Calculated properties

Calculations on TaLa2NaS4O2 [P1, #1] with AM05 (remark: doubtful: it includes the strain energy of another functional's geometry) yield an energy of mixing from NaLa2TaO6 and NaLa2TaS6 in the R3 structure of -63.88 meV/atom.